DFT results

orthorhombic YNi2B2 (Fddd, no. 70) / r²SCAN / longest distance from Y to its first shell of neighbours: 3.556 Å
monoclinic CaLaY2Te4 (P2/m, no. 10), +0.8% uniaxial strain along [001] / r²SCAN / longest distance from Y to its first shell of neighbours: 3.141 Å / mean transverse strain: -0.283 %
orthorhombic La2YMn4Sn4 (Immm, no. 71), at 4 GPa / r²SCAN (remark: not the ground state) / longest distance from Y to its first shell of neighbours: 3.197 Å / change in volume: -5.497 %
orthorhombic Mg2CdY3Cu3 (Amm2, no. 38) / r²SCAN / longest distance from Y to its first shell of neighbours: 3.361 Å
Y2SnTe4 (Cm), at 0.5 GPa / HSE / longest distance from Y to its first shell of neighbours: 3.154 Å / change in volume: -1.514 %
monoclinic YScN2 (C2, no. 5), +1% biaxial strain in the (010) plane / r²SCAN / longest distance from Y to its first shell of neighbours: 2.438 Å / strain normal to the (010) plane: -0.471 %
orthorhombic YLuAu6 (Pmm2, no. 25), -0.75% uniaxial strain along [001] / r²SCAN / longest distance from Y to its first shell of neighbours: 3.080 Å / mean transverse strain: 0.327 %
orthorhombic yttrium chromite, +0.8% uniaxial strain along [100] / r²SCAN (remark: not the ground state) / longest distance from Y to its first shell of neighbours: 2.648 Å / mean transverse strain: -0.268 %